First-principles data

Calculations on the perfect screw dislocation in GaAs [F-43m] (Burgers vector 1/2⟨110⟩, line along ⟨110⟩, core structure: shuffle set, in the middle of a six-membered ring, dipole array with cores 20 Å apart) with r²SCAN (remark: this method missed its lab check; the lowest core is split in two, so its energy depends on the cell) yield a relative core energy ΔE_core (vs the r2SCAN ground-state core) of 0.074 eV/Å.